DFT results

Compound & System & Method & Remark & ¹⁷O isotropic hyperfine coupling constant [MHz] & Principal value of A(¹⁷O) with the smallest magnitude [MHz] & ¹⁷O hyperfine coupling A$_{yy}$ (intermediate-magnitude principal value) [MHz] & ¹⁷O hyperfine tensor eigenvalue of greatest magnitude [MHz] \\
\hline
amorphous oxide of In and Zn in the atomic ratio 1:2 & O atom (neighbours Zn at 1.91 Å (which has 4 O), Zn at 2.00 Å (4 O), In at 2.21 Å (6 O), In at 2.48 Å (7 O); 2.75 Å from the defect) with the most spin in its sphere at interstitial H (charge 0; as H on metal; nearest metals Zn at 1.7 Å, Zn at 1.8 Å, Zn at 2.9 Å, In at 3.1 Å and Zn at 3.2 Å) & HSE06 on r2SCAN geometries & a learned potential made the glass; this form is never the stable one in HSE06 & -24.5 & 8.4 & 8.9 & -90.7 \\
amorphous oxide of Ga and Zn in the atomic ratio 2:1 & O atom (neighbours Ga at 1.84 Å (which has 4 O), Ga at 1.85 Å (3 O), Zn at 1.97 Å (4 O); 2.59 Å from the defect) at an O vacancy (charge +1; the missing O was bonded to 2 Ga and 1 Zn; nearest metals Ga at 1.8 Å, Zn at 2.4 Å, Ga at 3.0 Å, Ga at 3.1 Å and Ga at 3.2 Å) & LAK on r2SCAN geometries & not checked against measurements; a learned potential made the glass; this form is never the stable one in HSE06 & -62.7 & -50.5 & -51.1 & -86.4 \\
amorphous InGaZnO$_4$ quenched at 3 K/ps & O atom (neighbours Ga at 1.80 Å (which has 3 O), In at 2.16 Å (5 O), In at 2.18 Å (6 O); 2.92 Å from the defect) at an O vacancy (charge +1; the missing O was bonded to 2 In and 1 Ga; nearest metals Ga at 1.7 Å, In at 1.9 Å, In at 2.4 Å, Zn at 3.2 Å and Zn at 3.3 Å) & HSE06 on r2SCAN geometries & not checked against measurements; a learned potential made the glass; this form is never the stable one in HSE06 & -35.9 & -23.3 & -24.0 & -60.4 \\
amorphous oxide of Ga and Zn in the atomic ratio 1:1 & O atom (neighbours Ga at 1.85 Å (which has 4 O), Ga at 1.87 Å (3 O), Ga at 2.00 Å (5 O); 2.74 Å from the defect) at an O vacancy (charge +1; the missing O was bonded to 3 Ga; nearest metals Ga at 1.6 Å, Ga at 1.9 Å, Ga at 2.7 Å, Zn at 3.2 Å and Zn at 3.2 Å) & LAK on r2SCAN geometries & not checked against measurements; a learned potential made the glass; this form is never the stable one in HSE06 & -61.1 & -44.8 & -45.4 & -93.1 \\
a-In–Ga–Zn–O with cation ratio In:Ga:Zn = 2:2:1 & O atom (neighbours Ga at 1.83 Å (which has 4 O), In at 2.20 Å (6 O), In at 2.27 Å (6 O); H at 2.10 Å; 2.1 Å from the defect) at interstitial H (charge 0; as H on metal; nearest metals In at 2.3 Å, Ga at 2.3 Å, In at 2.4 Å, Ga at 2.4 Å and Ga at 2.9 Å) & HSE06 on r2SCAN geometries & a learned potential made the glass; this form is never the stable one in HSE06 & -61.0 & -40.0 & -41.0 & -101 \\
a-In–Ga–Zn–O with cation ratio In:Ga:Zn = 1:2:1 & O atom (neighbours Ga at 1.84 Å (which has 4 O), Zn at 2.02 Å (4 O), In at 2.19 Å (6 O), In at 2.46 Å (5 O); 2.84 Å from the defect) at an O vacancy (charge +1; the missing O was bonded to 1 In, 1 Ga and 1 Zn; nearest metals In at 1.9 Å, Zn at 2.0 Å, Ga at 2.7 Å, Zn at 3.4 Å and Ga at 3.5 Å) & LAK on r2SCAN geometries & not checked against measurements; a learned potential made the glass; it may ionize in a larger cell; this form is never the stable one in HSE06 & -94.0 & -84.0 & -84.0 & -114 \\
amorphous In-Zn oxide (In:Zn = 1:1) & O atom (neighbours Zn at 1.89 Å (which has 3 O), Zn at 1.98 Å (4 O), In at 2.11 Å (6 O); 3.25 Å from the defect) at an O vacancy (charge +1; the missing O was bonded to 1 In and 3 Zn; nearest metals In at 1.7 Å, Zn at 2.2 Å, Zn at 2.4 Å, Zn at 2.9 Å and Zn at 3.3 Å) & HSE06 on r2SCAN geometries & not checked against measurements; a learned potential made the glass; it may ionize in a larger cell; this form is never the stable one in HSE06 & -40.1 & -29.7 & -29.9 & -60.7 \\
amorphous In-Ga-Zn oxide (In:Ga:Zn = 1:1:2) & O atom (neighbours Zn at 1.94 Å (which has 4 O), Zn at 1.95 Å (4 O), In at 2.19 Å (6 O), In at 2.23 Å (6 O); 4.45 Å from the defect) at interstitial H (charge 0; as H on metal; nearest metals Zn at 1.7 Å, In at 1.8 Å, Zn at 2.7 Å, Ga at 3.3 Å and In at 3.4 Å) & r2SCAN meta-GGA & a learned potential made the glass; the structure isn't a minimum in HSE06; this form is never the stable one in HSE06 & -10.8 & 8.4 & 8.5 & -49.2 \\
amorphous In-Ga-Zn oxide (In:Ga:Zn = 2:1:1) & O atom (neighbours Ga at 2.01 Å (which has 4 O), In at 2.14 Å (6 O), In at 2.23 Å (5 O), In at 2.35 Å (6 O); 2.87 Å from the defect) at an O vacancy (charge +1; the missing O was bonded to 1 In, 1 Ga and 1 Zn; nearest metals Ga at 1.8 Å, In at 2.3 Å, Zn at 2.6 Å, Ga at 3.4 Å and Zn at 3.5 Å) & LAK on r2SCAN geometries & not checked against measurements; a learned potential made the glass; it may ionize in a larger cell; this form is never the stable one in HSE06 & -60.9 & -53.2 & -53.4 & -76.0 \\
amorphous oxide of Ga and Zn in the atomic ratio 1:2 & O atom (neighbours Zn at 1.88 Å (which has 4 O), Zn at 1.98 Å (4 O), Ga at 2.09 Å (4 O), Zn at 2.10 Å (4 O); 3.03 Å from the defect) at an O vacancy (charge +1; the missing O was bonded to 1 Ga and 3 Zn; nearest metals Ga at 1.9 Å, Zn at 2.2 Å, Zn at 2.3 Å, Zn at 2.5 Å and Zn at 3.5 Å) & r2SCAN meta-GGA & not checked against measurements; a learned potential made the glass; it may ionize in a larger cell; this form is never the stable one in HSE06 & -90.0 & -82.0 & -82.0 & -106 \\
amorphous In-Zn oxide (In:Zn = 1:5) & O atom (neighbours Zn at 1.88 Å (which has 4 O), Zn at 1.91 Å (4 O), Zn at 1.91 Å (3 O); 3.13 Å from the defect) at an O vacancy (charge +1; the missing O was bonded to 4 Zn; nearest metals Zn at 1.8 Å, Zn at 2.1 Å, Zn at 2.3 Å, Zn at 2.6 Å and Zn at 3.6 Å) & LAK on r2SCAN geometries & not checked against measurements; a learned potential made the glass; it may ionize in a larger cell; this form is never the stable one in HSE06 & -61.9 & -52.6 & -52.7 & -80.5 \\
a-In–Ga–Zn–O with cation ratio In:Ga:Zn = 10:1:1 & O atom (neighbours In at 2.11 Å (which has 4 O), In at 2.18 Å (6 O), In at 2.24 Å (6 O), In at 2.49 Å (7 O); 3.71 Å from the defect) at an O vacancy (charge +1; the missing O was bonded to 4 In; nearest metals In at 2.2 Å, In at 2.3 Å, In at 2.4 Å and In at 2.7 Å) & r2SCAN meta-GGA & not checked against measurements; a learned potential made the glass; it may ionize in a larger cell; this form is never the stable one in HSE06 & -23.2 & -17.1 & -17.2 & -35.3 \\
Ga$_2$O$_3$ with an amorphous structure & O atom (neighbours Ga at 1.82 Å (which has 3 O), Ga at 1.87 Å (5 O), Ga at 1.93 Å (5 O); 6.1 Å from the defect) at an O vacancy holding one H (charge 0; as H on metal; the missing O was bonded to 3 Ga; nearest metals Ga at 1.8 Å, Ga at 1.8 Å, Ga at 1.9 Å, Ga at 3.1 Å and Ga at 3.7 Å) & LAK on r2SCAN geometries & not checked against measurements; a learned potential made the glass; this form is never the stable one in HSE06 & -64.1 & -53.4 & -53.5 & -85.4 \\
amorphous In-Ga-Zn oxide (In:Ga:Zn = 1:3:6) & O atom (neighbours Ga at 1.92 Å (which has 3 O), Zn at 1.95 Å (4 O), Zn at 2.09 Å (4 O), Zn at 2.11 Å (4 O); 2.79 Å from the defect) at an O vacancy (charge +1; the missing O was bonded to 1 In, 2 Ga and 1 Zn; nearest metals Ga at 1.7 Å, Zn at 2.2 Å, In at 2.6 Å, Ga at 2.8 Å and Ga at 3.1 Å) & HSE06 on r2SCAN geometries & not checked against measurements; a learned potential made the glass; this form is never the stable one in HSE06 & -91.0 & -80.0 & -80.0 & -114 \\
amorphous In-Ga oxide (In:Ga = 3:1) & O atom (neighbours In at 2.02 Å (which has 4 O), In at 2.10 Å (6 O), In at 2.12 Å (4 O); 3.11 Å from the defect) at an O vacancy (charge +1; the missing O was bonded to 3 In and 1 Ga; nearest metals In at 2.1 Å, In at 2.1 Å, Ga at 2.4 Å, In at 2.6 Å and In at 3.6 Å) & r2SCAN meta-GGA & not checked against measurements; a learned potential made the glass; it may ionize in a larger cell; this form is never the stable one in HSE06 & -44.2 & -37.1 & -37.3 & -58.2 \\
amorphous In-Ga-Zn oxide (In:Ga:Zn = 1:4:1) & O atom (neighbours Ga at 1.86 Å (which has 4 O), Ga at 1.92 Å (3 O), Ga at 1.92 Å (4 O); 2.67 Å from the defect) at an O vacancy (charge +1; the missing O was bonded to 1 In and 2 Ga; nearest metals In at 1.4 Å, Ga at 1.8 Å, Ga at 3.2 Å, Ga at 3.3 Å and Ga at 3.4 Å) & r2SCAN meta-GGA & not checked against measurements; a learned potential made the glass; this form is never the stable one in HSE06 & -48.8 & -37.4 & -37.7 & -71.4 \\
amorphous oxide of In and Ga in the atomic ratio 1:5 & O atom (neighbours Ga at 1.89 Å (which has 3 O), Ga at 1.92 Å (4 O), In at 2.24 Å (6 O); 2.03 Å from the defect) at an O vacancy holding one H (charge 0; as H on metal; the missing O was bonded to 3 Ga; nearest metals Ga at 1.6 Å, Ga at 1.9 Å, Ga at 2.3 Å, Ga at 3.4 Å and Ga at 3.6 Å) & HSE06 on r2SCAN geometries & not checked against measurements; a learned potential made the glass; this form is never the stable one in HSE06 & -60.4 & -46.6 & -46.9 & -87.8 \\
amorphous oxide of In and Zn in the atomic ratio 2:1 & O atom (neighbours In at 2.10 Å (which has 6 O), Zn at 2.11 Å (5 O), In at 2.12 Å (6 O), In at 2.23 Å (4 O); 2.9 Å from the defect) at an O vacancy (charge +1; the missing O was bonded to 2 In and 1 Zn; nearest metals Zn at 2.0 Å, In at 2.0 Å, In at 2.0 Å, In at 3.6 Å and Zn at 3.6 Å) & HSE06 on r2SCAN geometries & not checked against measurements; a learned potential made the glass; the structure isn't a minimum in HSE06; it may ionize in a larger cell; this form is never the stable one in HSE06 & -77.0 & -64.0 & -64.0 & -103 \\
amorphous oxide of In and Ga in the atomic ratio 1:1 & O atom (neighbours Ga at 1.98 Å (which has 5 O), In at 2.11 Å (5 O), In at 2.31 Å (5 O), In at 2.33 Å (4 O); 2.78 Å from the defect) at an O vacancy (charge +1; the missing O was bonded to 2 In and 1 Ga; nearest metals In at 2.0 Å, In at 3.0 Å, Ga at 3.1 Å, Ga at 3.2 Å and Ga at 3.3 Å) & LAK on r2SCAN geometries & not checked against measurements; a learned potential made the glass; this form is never the stable one in HSE06 & -74.7 & -64.4 & -64.7 & -95.2 \\
a-In–Ga–Zn–O with cation ratio In:Ga:Zn = 2:1:2 & O atom (neighbours Ga at 1.86 Å (which has 4 O), Zn at 2.11 Å (4 O), Zn at 2.30 Å (5 O), In at 2.39 Å (6 O); 2.46 Å from the defect) at interstitial H (charge 0; as H on metal; nearest metals Zn at 1.7 Å, Ga at 2.0 Å, In at 2.9 Å, In at 3.0 Å and Ga at 3.2 Å) & LAK on r2SCAN geometries & a learned potential made the glass; the structure isn't a minimum in HSE06; this form is never the stable one in HSE06 & -43.8 & -17.8 & -18.4 & -95.1 \\
amorphous oxide of Ga and Zn in the atomic ratio 5:1 & O atom (neighbours Ga at 1.90 Å (which has 3 O), Ga at 1.91 Å (5 O), Ga at 1.97 Å (5 O); 3.41 Å from the defect) at an O vacancy (charge +1; the missing O was bonded to 3 Ga; nearest metals Ga at 1.9 Å, Ga at 2.1 Å, Ga at 2.4 Å, Ga at 2.4 Å and Ga at 3.2 Å) & LAK on r2SCAN geometries & not checked against measurements; a learned potential made the glass; this form is never the stable one in HSE06 & -64.4 & -52.6 & -52.7 & -87.8 \\
amorphous In-Ga-Zn oxide (In:Ga:Zn = 3:2:1) & O atom (neighbours Ga at 1.88 Å (which has 4 O), Ga at 1.91 Å (4 O), In at 2.13 Å (4 O); 3.24 Å from the defect) at an O vacancy (charge +1; the missing O was bonded to 3 In and 1 Ga; nearest metals In at 1.6 Å, Ga at 2.0 Å, In at 2.5 Å, In at 2.7 Å and Zn at 3.3 Å) & r2SCAN meta-GGA & not checked against measurements; a learned potential made the glass; it may ionize in a larger cell; this form is never the stable one in HSE06 & -51.5 & -48.2 & -48.6 & -57.6 \\
a-In–Ga–Zn–O with cation ratio In:Ga:Zn = 5:1:6 & O atom (neighbours Zn at 1.95 Å (which has 4 O), Zn at 2.07 Å (3 O), In at 2.24 Å (5 O), In at 2.30 Å (6 O); 2.66 Å from the defect) at an O vacancy holding one H (charge 0; as H on metal; the missing O was bonded to 1 In and 3 Zn; nearest metals Zn at 1.9 Å, Zn at 2.0 Å, In at 2.2 Å, Zn at 2.2 Å and Zn at 3.1 Å) & LAK on r2SCAN geometries & not checked against measurements; a learned potential made the glass; it may ionize in a larger cell; this form is never the stable one in HSE06 & -43.3 & -37.8 & -38.4 & -53.6 \\
a-In–Ga–Zn–O with cation ratio In:Ga:Zn = 4:2:3 & O atom (neighbours Zn at 1.98 Å (which has 4 O), Zn at 2.01 Å (5 O), In at 2.13 Å (5 O), In at 2.24 Å (5 O); 2.95 Å from the defect) at an O vacancy (charge +1; the missing O was bonded to 4 In; nearest metals In at 2.2 Å, In at 2.3 Å, In at 2.4 Å, In at 2.5 Å and In at 3.2 Å) & r2SCAN meta-GGA & not checked against measurements; a learned potential made the glass; it may ionize in a larger cell; this form is never the stable one in HSE06 & -48.6 & -41.6 & -42.1 & -62.1 \\